| compound | case | method | remark | result |
|---|---|---|---|---|
| bare silicon (001) wafer surface, 2×1 reconstructed | reaction H2O(g) → OH* + H* (dissociative adsorption) at neighbouring atoms of two dimers in one row (bare Ge and bare Ge), slab model with a 2.36 nm² lateral cell | transition-state theory on r2SCAN+rVV10 | this method missed its lab check on barriers; a state with two lone dangling bonds may have a lower, spin-polarized form; the adsorbed state is at another site | log₁₀ of the first-order rate constant for reaction from the adsorbed state, in s⁻¹, at 400 °C 5.6; log₁₀ of the first-order rate constant for reaction from the adsorbed state, in s⁻¹, at 600 °C 7.2; log₁₀ of the first-order rate constant for reaction from the adsorbed state, in s⁻¹, at 800 °C 8.2; log₁₀ of the first-order rate constant for reaction from the adsorbed state, in s⁻¹, at 1000 °C 8.9 |
| Si(111) surface with each topmost Si atom bonded to one H atom | etch step (*Si)Si(OH)3 + H2O(g) + H2O(g) → *SiH + H2O(g) + Si(OH)4(g) (H2O breaking the last Si-Si back bond, with a second H2O as the proton's relay; once the site has reacted with 2 H2O), simulation box with 1.15 nm² in-plane area | transition-state theory on r2SCAN+rVV10 | this method missed its lab check on barriers | log10 of the rate constant of crossing the barrier in s⁻¹ (from an intermediate, 25 °C) -10.3; log10 of the rate constant of crossing the barrier in s⁻¹ (from an intermediate, 250 °C) -1.3; log10 of the rate constant of crossing the barrier in s⁻¹ (from an intermediate, 600 °C) 3.5 |
| amorphous SiO2 with 4.1 Si-CH3 per nm² | etch step (*O)3Si(CH3) + HF(g) + HF(g) → (*O)2SiF(CH3) + *OH + HF(g) (HF breaking the Si-O back bond, with a second HF as the proton's relay), at the Si that starts bonded to O at 1.61, O at 1.64, O at 1.66 and C at 1.84 Å, whose 1.66 Å bond breaks, 1.45 nm² cell | transition-state theory on RPBE//r2SCAN+rVV10 | r2SCAN+rVV10 missed its lab check on barriers; may include the release of crowding strain; one patch of a glass that a learned potential made; one site of one small amorphous model | base-10 logarithm of the first-order rate constant in s⁻¹ for reaction of the adsorbed reactant at 25 °C -9.0; base-10 logarithm of the first-order rate constant in s⁻¹ for reaction of the adsorbed reactant at 250 °C -0.6; base-10 logarithm of the first-order rate constant in s⁻¹ for reaction of the adsorbed reactant at 600 °C 3.9 |
| Ge(111) surface with each topmost Ge atom bonded to one F atom | etch step (*Ge)3GeF + HF(g) → (*Ge)2GeF2 + *GeH (HF breaking the Ge-Ge back bond), simulation box with 1.25 nm² in-plane area | transition-state theory on r2SCAN+rVV10 | this method missed its lab check on barriers | base-10 logarithm of the first-order rate constant in s⁻¹ for reaction of the adsorbed reactant at 25 °C -16.7; base-10 logarithm of the first-order rate constant in s⁻¹ for reaction of the adsorbed reactant at 250 °C -4.1; base-10 logarithm of the first-order rate constant in s⁻¹ for reaction of the adsorbed reactant at 600 °C 2.6 |
| beta-Si3N4 (0001) surface, 6.0 NH2/nm² + 6.0 NH/nm² | reaction N-H* + Ti(NMe2)4 → N-Ti(NMe2)3* + HNMe2 (first ligand exchange), slab model with a 1.50 nm² lateral cell | transition-state theory on rev-vdW-DF2//r2SCAN+rVV10 | r2SCAN+rVV10 missed its lab check on barriers | log₁₀ of the first-order rate constant for reaction from the adsorbed state, in s⁻¹, at 100 °C -2.4; log₁₀ of the first-order rate constant for reaction from the adsorbed state, in s⁻¹, at 200 °C 0.8; log₁₀ of the first-order rate constant for reaction from the adsorbed state, in s⁻¹, at 300 °C 2.9; log₁₀ of the first-order rate constant for reaction from the adsorbed state, in s⁻¹, at 400 °C 4.4 |
| Ta(110) with 3.3×10¹⁴ cm⁻² Br adsorbed on the terrace | etch step *TaBr3 + *Br → TaBr4(g) (the Ta is an adatom, and takes Br from the terrace), periodic surface cell, 1.23 nm² in area | transition-state theory on rev-vdW-DF2//r2SCAN+rVV10 | not checked against measurements; a lower path may exist; a structure isn't fully relaxed; its electronic state is in doubt; the products lie above the transition state; the saddle may be that of another motion | log10 of the rate constant for crossing the barrier (in s⁻¹) at 25 °C 2.1; log10 of the rate constant for crossing the barrier (in s⁻¹) at 250 °C 6.7; log10 of the rate constant for crossing the barrier (in s⁻¹) at 600 °C 9.2 |